DFT results

WMoSSe3 (#11)
functional: r2SCAN+D3(BJ)
remark: doubtful
mean electron mass: 0.84 electron masses

CdSiSbAs (#24)
functional: r2SCAN
mean electron mass: 0.06 electron masses